Q: What does HSE give for rhombohedral Cu3 K1 P2 Rb2 (R-3m, rhombohedral)?
A: The G_Hill is 8.33 GPa, the E_VRH is 22.59 GPa, the elastic stiffness coefficient c11 is 41.20 GPa, the elastic stiffness coefficient c12 is 13.01 GPa, the elastic stiffness coefficient c13 is 20.16 GPa and the elastic stiffness coefficient c33 is 48.30 GPa.

Q: What does HSE give for monoclinic ordered Mg0.2Cd0.6Hg0.2Se0.2Te0.8 (Cm, monoclinic)?
A: The G_Hill is 14.84 GPa, the E_VRH is 39.69 GPa, the E_mix (ref. Cd4HgSeTe4 and Mg4HgSeTe4, both Imm2) is 5.258 meV per atom, the ν_VRH is 0.337, the longitudinal wave velocity of the polycrystalline aggregate is 3.265 km s⁻¹ and the transverse acoustic velocity v_T in polycrystalline form is 1.618 km s⁻¹.

Q: What does PET-OMat-S (machine-learned potential) give for monoclinic Co6 Cr2 Ge3 Mn1 (C2/m, monoclinic)?
A: The G_Hill is 81.79 GPa, the E_VRH is 214.7 GPa, the maximum zone-centre vibrational frequency of the computational cell is 292.7 cm^-1, the E_mix (ref. MnCo2Ge and CrCo2Ge, both P4/mmm) is -0.239 meV per atom, the ν_VRH is 0.313 and the longitudinal wave velocity of the polycrystalline aggregate is 5.937 km s⁻¹.

Task: estimate the MACE-MPA-0 (machine-learned potential) result for tetragonal Al2 Nb1 Rh1 Ru2 (P4mm, tetragonal).
Answer: G_Hill 81.08 GPa, E_VRH 215.6 GPa, elastic stiffness coefficient c11 309.0 GPa, elastic stiffness coefficient c12 120.2 GPa, elastic stiffness coefficient c13 192.5 GPa and elastic stiffness coefficient c33 281.8 GPa

Q: What does MACE-MPA-0 (machine-learned potential) give for Th4Cu3AgAs4O4 (I-42m)?
A: The G_Hill is 59.35 GPa, the E_VRH is 154.0 GPa, the maximum zone-centre vibrational frequency of the computational cell is 473.4 cm^-1, the E_mix (ref. ThCuAsO and ThAgAsO, both P4/nmm) is 11.26 meV per atom, the ν_VRH is 0.297 and the longitudinal wave velocity of the polycrystalline aggregate is 4.604 km s⁻¹.

Q: What does MACE-MPA-0 (machine-learned potential) give for monoclinic Ag1 Au6 Ni2 Pd1 Sr2 (C2, monoclinic)?
A: The G_Hill is 33.96 GPa, the E_VRH is 89.84 GPa, the maximum zone-centre vibrational frequency of the computational cell is 188.4 cm^-1, the E_mix (ref. Sr2AgPdAu8 and Sr2AgPdNi8, both P-6m2) is -7.293 meV per atom, the ν_VRH is 0.323 and the longitudinal wave velocity of the polycrystalline aggregate is 3.349 km s⁻¹.

Q: What does MACE-MPA-0 (machine-learned potential) give for rhombohedral Ca1 S1 Se1 Y1 (R3m, rhombohedral)?
A: The G_Hill is 42.87 GPa, the E_VRH is 105.7 GPa, the elastic stiffness coefficient c11 is 121.2 GPa, the elastic stiffness coefficient c12 is 31.80 GPa, the elastic stiffness coefficient c13 is 46.38 GPa and the elastic stiffness coefficient c33 is 101.6 GPa.

Task: estimate the SevenNet-l3i5 (machine-learned potential) result for CoNi2Cu (I4/mmm).
Answer: G_Hill 83.70 GPa, E_VRH 223.8 GPa, elastic stiffness coefficient c11 287.1 GPa, elastic stiffness coefficient c12 200.0 GPa, elastic stiffness coefficient c13 198.8 GPa and elastic stiffness coefficient c33 286.1 GPa

Task: estimate the PET-MAD-S 1.6 (machine-learned potential) result for Mg2Y6C (C2/m) (remark: doubtful).
Answer: G_Hill 25.39 GPa, E_VRH 65.35 GPa, ν_VRH 0.287, longitudinal wave velocity of the polycrystalline aggregate 4.605 km s⁻¹, transverse acoustic velocity v_T in polycrystalline form 2.518 km s⁻¹ and θ_D from elastic constants 277.4 K

Q: What does PET-OMAD-S (machine-learned potential) give for monoclinic Cd5 Mg1 S2 Se4 (Cm, monoclinic)?
A: The G_Hill is 15.09 GPa, the E_VRH is 41.31 GPa, the maximum zone-centre vibrational frequency of the computational cell is 312.1 cm^-1, the ν_VRH is 0.369, the longitudinal wave velocity of the polycrystalline aggregate is 3.802 km s⁻¹ and the transverse acoustic velocity v_T in polycrystalline form is 1.732 km s⁻¹.

Q: What does PET-OMat-S (machine-learned potential) give for Co2Pt2Ni5 (C2/m)?
A: The G_Hill is 90.40 GPa, the E_VRH is 233.3 GPa, the ν_VRH is 0.290, the longitudinal wave velocity of the polycrystalline aggregate is 4.979 km s⁻¹, the transverse acoustic velocity v_T in polycrystalline form is 2.706 km s⁻¹ and the θ_D from elastic constants is 392.8 K.

Q: What does PET-OMat-S (machine-learned potential) give for monoclinic Pd5 V2 (C2/c, monoclinic)?
A: The G_Hill is 59.36 GPa, the E_VRH is 159.0 GPa, the ν_VRH is 0.339, the longitudinal wave velocity of the polycrystalline aggregate is 4.892 km s⁻¹, the transverse acoustic velocity v_T in polycrystalline form is 2.413 km s⁻¹ and the θ_D from elastic constants is 328.9 K.